a free-standing (101) film of 8 cation layers cut from polar orthorhombic (Pca21) Hf0.5Zr0.5O2, polar axis c, Hf and Zr in alternate planes, at -3% biaxial strain, bare, faces named by its polarization as cut
functional: r2SCAN+rVV10
remark: not checked against measurements
in-plane σ_bulk parallel to the 4.89 Å cell edge at the same strain (σ > 0 in tension): -13.33 GPa
bulk in-plane stress normal to the 4.89 Å cell axis at the film's strain (negative if compressive): -12.98 GPa
absolute value of the bulk shear stress τ_xy at the film's strain (x along the 4.89 Å lattice vector, z along the film normal): 0.07 GPa

clean RuAl(110) slab, C atom (bonded to F and 2 C, and to Ru of the surface; one of 2 alike) of intact adsorbed hexafluorobutadiene, adsorbed at an areal density of 1.00/nm²
functional: r2SCAN+rVV10
remark: at best metastable, as a reacted form is lower
bond distance R(C–F): 1.38 angstrom
min. C-C bond distance: 1.44 angstrom
d_max(C–C): 1.46 angstrom
C(adsorbate)-Ru(surface) bond distance: 2.15 angstrom
Δz above the uppermost heavy atom of the adsorbate-free surface: 2.2 angstrom

freestanding HfO2 membrane with (110) faces and 3 cation layers, derived from the monoclinic P21/c polymorph, no adsorbates
functional: r2SCAN+rVV10
remark: not checked against measurements; it may have no barrier to the lower form; only metastable; the k-mesh can miss a band edge
bulk-referenced EA on the higher-vacuum-level side of the slab: 1.57 eV
electron affinity χ of the lower-E_vac face, referenced to the bulk conduction band minimum: 1.46 eV

rutile MgF2 [P42/mnm], Ge on Mg's site
functional: HSE06
distance between Ge and its nearest neighbor F in the +2 charge state: 1.80 angstrom
displacement of Ge from the lattice site in charge state +2: 0.00 angstrom
distance between Ge and its nearest neighbor F in the -1 charge state: 2.17 angstrom
displacement of Ge from the lattice site in charge state -1: 0.02 angstrom

dissociation of adsorbed HN(CH3)2 into adsorbed N(CH3)2 and H on Mo(110)
functional: r2SCAN+rVV10//rev-vdW-DF2
remark: the same calculation in rev-vdW-DF2 missed its lab check
E_a from the adsorbed reactant: 0.85 eV
transition-state energy relative to the gas-phase reactant: -0.59 eV

isolated slab of 5 cation layers cleaved from bulk rutile SnO2 (P42/mnm) along the (001) plane, no adsorbates
functional: HSE06 on r2SCAN+rVV10 geometries
remark: not checked against measurements; the k-mesh can miss a band edge
E_vac − E_VBM averaged over both surfaces: 7.49 eV
mean electron affinity of the two faces: 5.27 eV
calculated energy band gap (counting any surface states): 2.22 eV

gas-phase oxidative addition Ru(C2H5)Cp(CO) + SiH2Cl2 → RuH(SiHCl2)(C2H5)Cp(CO)
functional: r2SCAN-D4//ωB97X-D3(BJ)
remark: the same calculation in ωB97M-V missed its lab check on transition metals' reaction enthalpies; the bond is only partly broken in the product
enthalpy change from reactants to products at 298 K: -124.7 kJ/mol

3C-SiC (F-43m) with Sb on 3.12% of the C sites (1.5×10²¹ cm⁻³), periodic array of neutral dopants, at the undoped r2SCAN lattice, no spin-orbit coupling
functional: TASK on r2SCAN geometries
remark: not checked against measurements
Fermi-surface band velocity as a fraction of the undoped band's, corrected for folding by the dopant superlattice: 1.01
spectral weight retained by the unfolded band at E_F: 74 %
antimony admixture in the band at the Fermi energy: 5.8 %
host band weight on the substitution site before doping (at the Fermi surface): 0.9 %